Within r2SCAN meta-GGA, Ho2PtGe6 (space group Cmce) is found to have a density of 9.06 g/cm³, an energy above competing phases of -10 meV/atom and a states at Fermi level of 0.17 per eV per atom.
CsTlW2O8 (space group P-3) was studied in r2SCAN+U, where its shear modulus equals 11 GPa and its Young's modulus equals 26 GPa.
Within r2SCAN meta-GGA, Sr23SiO24 (space group Cm) is found to have a bulk modulus of 84 GPa.
Within RPA, on RPBE's structures, the (0001) Ir2B3 surface (space group P6_3/mmc) is found to have an adsorption energy of CO in the RPA of -1.23 eV.
Within r2SCAN meta-GGA, Fe7Co11 (space group Cmmm) is found to have a shear modulus of 116 GPa and a Young's modulus of 291 GPa.
Within r2SCAN+rVV10, K2CuAlF6 (space group I4/mmm) is found to have a calculated least direct gap of 1.98 eV.
Within r2SCAN meta-GGA, Zn23Be2S24 (space group P1) is found to have a density of 4.07 g/cm³, an energy above competing phases of 38 meV/atom and a cohesive energy of 3.24 eV/atom.
Within r2SCAN meta-GGA, Tl3Ga9O2S13 (space group P-6) is found to have a formation energy of -0.96 eV per atom.
Within r2SCAN meta-GGA, interstitial H in Mg5InSb4 (space group P-3m1) is found to have a change of the cell's net moment with one H atom added of 0.00 μB.
Within r2SCAN meta-GGA, W35C37 (space group Amm2) is found to have a shear modulus of 271 GPa and a Young's modulus of 658 GPa.
Within r2SCAN meta-GGA, the (012) surface of Ca18Mg5PtO24 (space group P-1) is found to have a surface energy of 0.77 J/m².
K2Pb2Te3 (space group I213) was studied in r2SCAN+rVV10, where its shear modulus equals 12 GPa and its Young's modulus equals 30 GPa.